Compound, Symmetry, Case, Method, Remark, Result, observed
Ti-Co compound Ti4Co3, "P63/m, #176", "(0001)-oriented surface, t_film = 10.5 Å", GGA-PBEsol, -, γ_surf 2.39 J m-2, -
strontium lead fluoride (Sr5Pb3F), "Fmmm, #69", "substitutional As impurity at the Pb site (AsPb) (9-fold site), 1/12 substitution", optB88-vdW, doubtful: it includes the strain energy of another functional's geometry, substitution energy -1.29 eV, -
strontium iridium oxide (SrIr2O6), "P-31m, #162", -, rev-vdW-DF2, -, density of electronic states g(E) within roughly 0.4 eV on either side of the Fermi level 0.705 states/eV per atom; spin polarization ratio near the Fermi energy 4.82 %; maximum local spin moment 0.497 Bohr magnetons, -
tin silicide (SnSi4), "Cm, #8", "substitutional B impurity at the Si site (BSi) (site 2 of 5), 1/24 substitution", HSE, doubtful: it includes the strain energy of another functional's geometry, substitution energy 1.03 eV, -
CaOCl, -, sheet, HSE, -, lattice parameter a 4.360 Å; b lattice parameter 6.260 Å; thickness between the outermost atoms 5.738 Å, -
In6PAs5, R3, "neutral As-on-In antisite (site 4 of 4), 48-atom cell, from the pure elements", r2SCAN+D4, doubtful: it includes the strain energy of another functional's geometry, E_f 2.03 eV, -
magnesium yttrium hafnium oxide (MgY2HfO6), "R3, #146", "neutral Hf self-interstitial (Hf_i), relative to the pure elements, supercell of 40 atoms", r2SCAN-L, doubtful: it includes the strain energy of another functional's geometry, E_f 6.24 eV, -
Cu5Sb, C2/m, -, HSE, -, calculated bandgap 0.00 eV, -
calcium gold tin germanide (Ca3AuSn3Ge2), "P31m, #157", "substitutional Sc impurity at the Ca site (ScCa), 1/9 substitution", GGA-PBEsol, -, substitution energy 0.45 eV, -
Fe-Ga compound FeGa3, "P42/mnm, #136", "substitutional Mg impurity at the Ga site (MgGa) (3-fold site), 1/24 substitution", PBEsol+DMFT, -, largest paramagnetic-state d-shell local moment at long times 0.421 Bohr magnetons; max. instantaneous d moment 1.698 Bohr magnetons, -
pyrite-type SnO2, "Pa-3, #205", "substitutional Mo impurity at the Sn site (MoSn), 25% Mo doping", r²SCAN, -, cell spin magnetic moment 2 Bohr magnetons, -
AgAlS2, P3m1, "Co substituting for Ag, 1 in 9", GGA-PBEsol, -, cell spin magnetic moment 2 Bohr magnetons; maximum local spin moment 1.709 Bohr magnetons, -
PtPdIn, C2/m, "(010) surface, 6.2 Å film", HSE, -, vacuum work function 4.59 eV, -
indium selenide (In2Se5), "I4/m, #87", "neutral In vacancy (VIn), 28-atom supercell, In-rich conditions", PBEsol+D3(BJ), doubtful: it includes the strain energy of another functional's geometry, E_f 4.15 eV, -
TaRh3, P63/mmc, "(0001) surface, 4.4 Å film", HSE, doubtful: it includes the strain energy of another functional's geometry, γ_surf 2.41 J m-2, -
ScAlO3 perovskite, Pnma, "Mo substituting for Al, 1 in 8", HSE, -, calculated widest band gap in the vicinity of the Fermi level 2.956 eV; calculated gap between the highest occupied and lowest unoccupied levels 2.956 eV; cell spin magnetic moment 3 Bohr magnetons, -
strontium calcium arsenide (SrCa2As2), "P-3m1, #164", "substitutional Bi impurity at the Ca site (BiCa), 1/12 substitution", r2SCAN0, -, maximum local spin moment 0.212 Bohr magnetons, -
Sr-Ca compound Sr8Ca, "I4/mmm, #139", "(001)-oriented surface, t_film = 11.8 Å", HISS, -, vacuum work function 2.63 eV, -
Au-Cu compound AuCu5, "Cmmm, #65", "(100)-oriented surface, t_film = 7.3 Å", HSE, doubtful: it includes the strain energy of another functional's geometry, γ_surf 1.33 J m-2, -
NiBi2F8, -, "neutral Bi vacancy in a sheet, 33-atom cell", r2SCAN+rVV10, doubtful, electron affinity 7.96 eV, -
Nb2W5Mo5, C2/m, -, HISS, -, density of electronic states g(E) within roughly 0.4 eV on either side of the Fermi level 0.305 states/eV per atom, -
β′-MoO3, -, "substitutional Si impurity at the Mo site (SiMo) (4-fold site), 1/8 substitution", GGA-PBEsol, doubtful, calculated widest band gap in the vicinity of the Fermi level 0.721 eV, undoped MoO3 (Pnma): band gap 2.9 eV (crystalline)
Bf-TiB, -, "(100)-oriented surface, t_film = 6.5 Å", HSEsol, -, density of electronic states g(E) within roughly 0.2 eV on either side of the Fermi level 0.447 states/eV per atom, -
ruthenium cobalt aluminum silicide (RuCo4Al2Si3), "Amm2, #38", -, PET-OMat-S (machine-learned potential), -, incompressibility 204 GPa, -
MgSc2Br6, C2/m, "sheet, 3 layers", N12, -, density of electronic states g(E) within roughly 0.2 eV on either side of the Fermi level 0.682 states/eV per atom, -
Sc-Zr-Ti-Al compound ScZrTiAl, "P4/nmm, #129", "(100)-oriented surface, t_film = 10.4 Å", HSE, doubtful: it includes the strain energy of another functional's geometry, γ_surf 1.60 J m-2, -
iridium indium oxide (Ir2InO6), "P-31m, #162", -, HSE, -, calculated bandgap 0.00 eV, -
Ti-Cu-Al compound Ti3Cu2Al, "P4/mmm, #123", "neutral H interstitial defect (H_i), relative to the pure elements, supercell of 24 atoms", HSE, doubtful: it includes the strain energy of another functional's geometry, E_f -0.44 eV, -
MgPSe3, -, "substitutional Si impurity at the P site (SiP) in a sheet, 7.14% Si doping", r²SCAN, "doubtful: the moment doesn't fit the electron count, so bands are partly filled on this k-mesh", calculated widest band gap in the vicinity of the Fermi level 2.486 eV; calculated gap between the highest occupied and lowest unoccupied levels 0.000 eV, -
scandium telluride (ScTe), "P4/nmm, #129", "neutral Te self-interstitial (Te_i), 32-site supercell", GGA-PBEsol, -, density of electronic states g(E) within roughly 0.4 eV on either side of the Fermi level 0.663 states/eV per atom, -
ZnV2O4, I41/amd, "Mo substituting for V, 1 in 8", GGA-PBEsol, -, density of electronic states g(E) within roughly 0.4 eV on either side of the Fermi level 0.569 states/eV per atom; spin polarization ratio near the Fermi energy -2.55 %; cell spin magnetic moment 0.203 Bohr magnetons; maximum local spin moment 1.468 Bohr magnetons, -
Ir4Pt5, I4/mmm, "(100) surface, 8.2 Å film", PET-OMat-S (machine-learned potential), -, γ_surf 2.14 J m-2, -